We ran HSE06 hybrid DFT on TaNi5 (F-43m, #216) and found that its enthalpy of formation is -0.09 eV/atom. We ran r2SCAN meta-GGA on Zr3TaPt4Pd8 (I4/mmm, #139) and found that its enthalpy of formation is -0.81 eV/atom. When InB3As4 (Cm) is calculated with MS1, the enthalpy of formation is 0.30 eV/atom. When Mg6Si2NF (Fm-3m, #225) is calculated with DFT-LDA, the enthalpy of formation is -0.78 eV/atom. We ran r²SCAN+D4 on CsBaP (P4/nmm) and found that its enthalpy of formation is -0.84 eV/atom. We ran r2SCAN meta-GGA on Sc10Bi5Sb3Te2 (Amm2, #38) and found that its enthalpy of formation is -1.04 eV/atom. We ran DFT-LDA on SrPbPI (Pmm2, #25) and found that its enthalpy of formation is -0.68 eV/atom. We ran HSE06 hybrid DFT on Mg3Zn2CdS3Se3 (Cm, #8) and found that its enthalpy of formation is -1.15 eV/atom. We ran DFT (PBEsol) on ZnHg2SSe2 (Cmc21, #36) and found that its enthalpy of formation is -0.36 eV/atom. When Lu3InC (Pm-3m) is calculated with SCAN, the enthalpy of formation is -0.72 eV/atom. We ran optB86b-vdW on C22H2F10O2Se3 (P-1, #2) (remark: doubtful: it includes the strain energy of another functional's geometry) and found that its enthalpy of formation is -0.41 eV/atom. We ran r²SCAN+D3(BJ) on In2Sb2S3Te3 (P2/m, #10) and found that its enthalpy of formation is -0.37 eV/atom. When NiWSb2 (P63/mmc) is calculated with DFT (PBEsol), the enthalpy of formation is 0.17 eV/atom. We ran r2SCAN meta-GGA on Mg2Ir3Ga (R-3m, #166) and found that its enthalpy of formation is -0.36 eV/atom. When Pd2Pt6Ga (Imm2) is calculated with HSE06 hybrid DFT, the enthalpy of formation is -0.30 eV/atom. We ran MS2 on YNbGe (I4/mmm) (remark: doubtful: it includes the strain energy of another functional's geometry) and found that its enthalpy of formation is -0.71 eV/atom. We ran optB88-vdW on Ag12In3Sn (P4/mmm, #123) (remark: doubtful: it includes the strain energy of another functional's geometry) and found that its enthalpy of formation is -0.01 eV/atom. We ran r2SCAN meta-GGA on Hf5ZrO3 (R3, #146) and found that its enthalpy of formation is -1.87 eV/atom. When UAgSb2 (P4/nmm) is calculated with PET-OMat-S (machine-learned potential), the enthalpy of formation is -0.22 eV/atom. We ran MS-PBEl on Ba2SrAlO (P4/mmm, #123) and found that its enthalpy of formation is -1.08 eV/atom. We ran DFT (PBEsol) on NaCuS (P63/mmc, #194) and found that its enthalpy of formation is -0.68 eV/atom. We ran r2SCAN meta-GGA on Mg3Al2O6 (R3m, #160) and found that its enthalpy of formation is -2.99 eV/atom. We ran DFT (PBEsol) on V3Mo3Sn2 (R-3, #148) and found that its enthalpy of formation is -0.11 eV/atom. When PtIr3Al4 (Im-3m, #229) is calculated with LAK (remark: doubtful: it includes the strain energy of another functional's geometry), the enthalpy of formation is -1.00 eV/atom.